formula & space group & case & method & remark & result \\
\hline
LiAg$_{2}$TaSe$_{4}$ & I$\bar{4}$ & - & PET-MAD-S 1.6 (machine-learned potential) & - & isotropic shear modulus μ (Hill approximation) 10.40 GPa; Hill Young's modulus E$_{H}$ 28.58 GPa; elastic modulus C$_{11}$ 51.44 GPa; elastic modulus C$_{12}$ 33.23 GPa; elastic modulus C$_{13}$ 31.84 GPa; elastic modulus C$_{33}$ 44.34 GPa \\
In$_{2}$AlAs$_{3}$ & I4/mmm & - & PET-MAD-S 1.6 (machine-learned potential) & - & isotropic shear modulus μ (Hill approximation) 37.56 GPa; Hill Young's modulus E$_{H}$ 95.56 GPa; elastic modulus C$_{11}$ 117.0 GPa; elastic modulus C$_{12}$ 61.59 GPa; elastic modulus C$_{13}$ 31.91 GPa; elastic modulus C$_{33}$ 144.3 GPa \\
CrPd$_{6}$Au$_{2}$ & C2/m & - & MACE-MPA-0 (machine-learned potential) & not the ground state & isotropic shear modulus μ (Hill approximation) 50.39 GPa; Hill Young's modulus E$_{H}$ 135.6 GPa; ν$_{VRH}$ 0.345; longitudinal wave velocity of the polycrystalline aggregate 4.111 km s⁻¹; aggregate shear-wave velocity V$_{S}$ 2.001 km s⁻¹; Θ$_{D}$ (elastic) 266.2 K \\
Ag$_{2}$MnSnS$_{4}$ & I$\bar{4}$ & - & PET-OMat-S (machine-learned potential) & - & isotropic shear modulus μ (Hill approximation) 14.47 GPa; Hill Young's modulus E$_{H}$ 39.78 GPa; ν$_{VRH}$ 0.374; longitudinal wave velocity of the polycrystalline aggregate 4.003 km s⁻¹; aggregate shear-wave velocity V$_{S}$ 1.794 km s⁻¹; Θ$_{D}$ (elastic) 209.2 K \\
Fe$_{2}$Mn$_{5}$ & Immm & - & MACE-MPA-0 (machine-learned potential) & - & isotropic shear modulus μ (Hill approximation) 76.71 GPa; Hill Young's modulus E$_{H}$ 198.3 GPa; ν$_{VRH}$ 0.292; longitudinal wave velocity of the polycrystalline aggregate 5.592 km s⁻¹; aggregate shear-wave velocity V$_{S}$ 3.029 km s⁻¹; Θ$_{D}$ (elastic) 453.0 K \\
Ga$_{8}$N$_{3}$As$_{4}$Sb & P3m1 & - & MACE-MPA-0 (machine-learned potential) & - & isotropic shear modulus μ (Hill approximation) 22.67 GPa; Hill Young's modulus E$_{H}$ 61.12 GPa; elastic modulus C$_{11}$ 85.99 GPa; elastic modulus C$_{12}$ 51.32 GPa; elastic modulus C$_{13}$ 53.79 GPa; elastic modulus C$_{33}$ 124.1 GPa \\
Al$_{8}$N$_{2}$AsP$_{3}$Sb$_{2}$ & C2 & - & SevenNet-0 (machine-learned potential) & - & isotropic shear modulus μ (Hill approximation) 26.42 GPa; Hill Young's modulus E$_{H}$ 71.59 GPa; ν$_{VRH}$ 0.355; longitudinal wave velocity of the polycrystalline aggregate 5.817 km s⁻¹; aggregate shear-wave velocity V$_{S}$ 2.760 km s⁻¹; Θ$_{D}$ (elastic) 342.8 K \\
LiAgIn$_{2}$Sn$_{2}$Se$_{8}$ & Imm2 & - & PET-OMAD-S (machine-learned potential) & - & isotropic shear modulus μ (Hill approximation) 16.43 GPa; Hill Young's modulus E$_{H}$ 44.48 GPa; ν$_{VRH}$ 0.353; longitudinal wave velocity of the polycrystalline aggregate 3.564 km s⁻¹; aggregate shear-wave velocity V$_{S}$ 1.697 km s⁻¹; Θ$_{D}$ (elastic) 193.8 K \\
BaPbBr & R$\bar{3}$m & - & vdW-DF3-opt1 & - & isotropic shear modulus μ (Hill approximation) 12.22 GPa; Hill Young's modulus E$_{H}$ 32.38 GPa; elastic modulus C$_{11}$ 48.08 GPa; elastic modulus C$_{12}$ 29.09 GPa; elastic modulus C$_{13}$ 22.98 GPa; elastic modulus C$_{33}$ 36.21 GPa \\
Au$_{2}$CdSiS$_{4}$ & Pmn2$_{1}$ & - & PET-OMat-S (machine-learned potential) & - & isotropic shear modulus μ (Hill approximation) 6.30 GPa; Hill Young's modulus E$_{H}$ 15.74 GPa; ν$_{VRH}$ 0.250; longitudinal wave velocity of the polycrystalline aggregate 1.831 km s⁻¹; aggregate shear-wave velocity V$_{S}$ 1.058 km s⁻¹; Θ$_{D}$ (elastic) 120.5 K \\
Be2Si2P3Sb & C2 & on the lattice of Be2Si2P3As & DFT (PBEsol) & - & isotropic shear modulus μ (Hill approximation) 64.11 GPa; Hill Young's modulus E$_{H}$ 161.1 GPa; ν$_{VRH}$ 0.256; longitudinal wave velocity of the polycrystalline aggregate 7.474 km s⁻¹; aggregate shear-wave velocity V$_{S}$ 4.278 km s⁻¹ \\
KAsN$_{2}$ & Fd$\bar{3}$m & - & PET-OMAD-S (machine-learned potential) & - & isotropic shear modulus μ (Hill approximation) 46.68 GPa; Hill Young's modulus E$_{H}$ 119.0 GPa; elastic modulus C$_{11}$ 116.5 GPa; elastic modulus C$_{12}$ 73.81 GPa; elastic modulus C$_{44}$ 78.23 GPa; ν$_{VRH}$ 0.275 \\